First-principles data

a free-standing (110) film of 6 cation layers cut from non-polar orthorhombic (Pbcn) Hf0.5Zr0.5O2, indexed on a 5.0 × 5.7 × 5.2 Å cell, Hf and Zr in alternate planes, bare by r2SCAN+rVV10 (remark: not checked against measurements) → average Bader charge on the cations of cation plane 1, counting inwards from the surface (mean of the two sides) 2.63 e, average Bader charge on the cations of cation plane 2, counting inwards from the surface (mean of the two sides) 2.68 e, average Bader charge on the cations of cation plane 3, counting inwards from the surface (mean of the two sides) 2.68 e
freestanding (111)-oriented cubic Fm-3m HfO2 thin film with a thickness of 5 cation layers, at -1.5% biaxial strain, bare, held to its symmetry by r2SCAN+rVV10 (remark: not checked against measurements; keeps its phase only while its symmetry is held) → average Bader charge on the cations of cation plane 1, counting inwards from the surface (mean of the two sides) 2.68 e, average Bader charge on the cations of cation plane 2, counting inwards from the surface (mean of the two sides) 2.70 e, average Bader charge on the cations of cation plane 3, counting inwards from the surface (mean of the two sides) 2.70 e
unsupported 12-cation-layer (011) slab cleaved from ferroelectric o-ZrO2 (Pca21), c-axis polarization, per 38 Å² cell: 1 extra OH⁻ on the positive side, 1 extra H⁺ on the negative side by r2SCAN+rVV10 (remark: not checked against measurements) → average cation Bader charge in cation layer 1 (counted from the positive polar surface) 2.63 e, average cation Bader charge in cation layer 2 (counted from the positive polar surface) 2.66 e, average cation Bader charge in cation layer 3 (counted from the positive polar surface) 2.67 e, average cation Bader charge in cation layer 4 (counted from the positive polar surface) 2.67 e, average cation Bader charge in cation layer 5 (counted from the positive polar surface) 2.68 e, average cation Bader charge in cation layer 6 (counted from the positive polar surface) 2.68 e
free-standing brookite TiO2 nanosheet with (100) faces and 3 cation layers, indexing cell: 9.2 × 5.4 × 5.1 Å, adsorbates: none by r2SCAN+rVV10 (remark: not checked against measurements) → average Bader charge on the cations of cation plane 1, counting from the surface of higher vacuum energy 2.23 e, average Bader charge on the cations of cation plane 2, counting from the surface of higher vacuum energy 2.34 e, average Bader charge on the cations of cation plane 3, counting from the surface of higher vacuum energy 2.24 e